fluorinated silicate glass (SiOF) containing 7 at.% F (Si36F8O68 cell), reaction Si-F + H2S → Si-SH + HF of one molecule with one Si-F bond, at one 1.58 Å bond picked as typical, with the attacked Si bonded to F at 1.58, O at 1.60, O at 1.62 and O at 1.62 Å, and the leaving F to 1 Si, with the molecule beside it, before it reacts by r2SCAN+rVV10 (remark: the glass is a bond-switching model) -> internuclear distance r between the attacked silicon and the leaving fluorine 1.58 Å, separation between the Si under attack and the incoming molecule's S 4.30 Å, internuclear distance r from the transferred H to the S of the attacking molecule 1.34 Å, leaving F–transferred H separation 2.69 Å